Simulation summary

When Tm-doped polar orthorhombic HfO2 (Pca2₁) with Tm on 6.25% of cation sites and charge-compensating vacancies on 1.56% of O sites (no applied stress, random alloy modelled by one Hf30Tm2O63 SQS, single-domain, axis convention: 1 the longest axis, 3 parallel to P on the fluorite-referenced branch) is calculated with DFT-LDA (remark: not checked against measurements), the second-order elastic constant C11 is 410 GPa, the second-order elastic constant C22 is 401 GPa, the second-order elastic constant C33 is 394 GPa, the second-order elastic constant C23 is 138 GPa, the second-order elastic constant C13 is 135 GPa and the second-order elastic constant C12 is 169 GPa.

We ran r2SCAN+rVV10 on the etch step (*N)2Si(OH)2 + HF(g) → (*N)SiF(OH)2 + *NH (HF breaking the Si-N back bond; once the site has reacted with 1 H2O; the site also has a dative bond to *NH2) on β-Si3N4(0001) with 6.0 × 10¹⁴ NH2/cm² and 6.0 × 10¹⁴ NH/cm² (1.50 nm² surface cell) (remark: charges from the smooth valence density) and found that its transition-state Bader charge q of the reacting nitrogen atom is -2.17 e, its transition-state Bader charge q of the reacting silicon atom is 3.13 e, its transition-state Bader charge q of the reacting fluorine atom is -0.79 e and its transition-state Bader charge q of the reacting hydrogen atom is 0.61 e.

When a Zn atom (bonded to 4 O; 3.30 Å from the defect) at interstitial H (charge -1; as H on metal; nearest metals Zn at 1.6 Å, In at 2.6 Å, Zn at 2.7 Å, Ga at 3.1 Å and Zn at 3.1 Å) in amorphous InGaZnO_x (In/Ga/Zn molar ratio 5/1/6) is calculated with HSE06 on r2SCAN geometries (remark: such values missed their lab check; a learned potential made the glass; usually not the lowest form at this charge; includes a lasting rearrangement of the glass), the ⁶⁷Zn quadrupole coupling C_Q (eQV_zz/h) is 21.0 MHz.

When a C atom (bonded to 2 C and N) of intact adsorbed aniline on (0001) face of alpha-phase Al2O3, hydroxylated to 5.1 terminally bound and 5.1 bridge-bonded OH per nm² (adsorbed at a surface density of 0.73 × 10¹⁴ per cm²) is calculated with r2SCAN ΔSCF on r2SCAN+rVV10 geometries (remark: not checked against measurements; at best metastable, as a reacted form is lower; a bond of the surface opens), the shift in carbon 1s binding energy from that of carbon bonded to nitrogen and 2 carbon atoms in aniline vapour is 0.91 eV, the initial-state part of the C 1s shift (relative to C bonded to N and 2 C in gaseous aniline) is 1.91 eV and the final-state (screening) part of the C 1s shift (relative to C bonded to N and 2 C in gaseous aniline) is -1.00 eV.

When gaseous GeBrI3 (name: bromotriiodogermane) is calculated with binary-encounter-Bethe (BEB) theory on G0W0 levels//ωB97X-D3(BJ) (remark: not checked against measurements), the electron collisional ionisation rate coefficient in a Maxwellian plasma with kT_e = 2 eV is 1.1e-15 m³/s, the electron collisional ionisation rate coefficient in a Maxwellian plasma with kT_e = 3 eV is 8.5e-15 m³/s, the electron collisional ionisation rate coefficient in a Maxwellian plasma with kT_e = 5 eV is 4.9e-14 m³/s and the electron collisional ionisation rate coefficient in a Maxwellian plasma with kT_e = 10 eV is 2.1e-13 m³/s.

When a Ga atom (bonded to 4 O; 3.37 Å from the defect) at interstitial H (charge -1; as H on metal; nearest metals Ga at 1.7 Å, Ga at 1.9 Å, Ga at 2.7 Å, Ga at 3.3 Å and Ga at 3.4 Å) in amorphous GaZnO_x (Ga/Zn = 5/1) is calculated with LAK on r2SCAN geometries (remark: such values missed their lab check; a learned potential made the glass; usually not the lowest form at this charge; the sign means little, as η is near 1), the ⁷¹Ga quadrupolar coupling constant C_Q is 9.4 MHz.

When a freestanding ZrO2 membrane with (001) faces and 6 cation layers, derived from the monoclinic P21/c polymorph (p(2×1), clean surfaces, 1 Ba on Zr sites plus 1 O vacancy per 54 Å², dopants one cation layer below the surface) is calculated with r2SCAN+rVV10 (remark: not checked against measurements; includes a lasting rearrangement of the host), the average effective coordination number of Ba is 7.2, the average bond length around barium is 2.633 Å, the average Bader charge of Ba is 1.59 e, the minimum distance between Ba and the oxygen vacancy is 1.82 Å and the mean change in the vectors of bonds distant from the dopant sites is 0.03 Å.

When the reaction TiCpCl3* + H* → TiCl3* + CpH* on Al-terminated Al3Ti(110) precovered with 17.1 H per nm² (1.4 nm² cell) is calculated with RPBE//rev-vdW-DF2 (remark: the layer rearranges into a higher form than its reference, and a lower one may exist; the barrier may be too high, as the path starts above the reactants' lowest state; the search may have missed a lower arrangement of the layer; a lower path, on which other bonds change too, may exist; the path may rise further; only an estimate, as no saddle converged), the activation energy Ea (reference: reactants adsorbed separately) is 3.43 eV.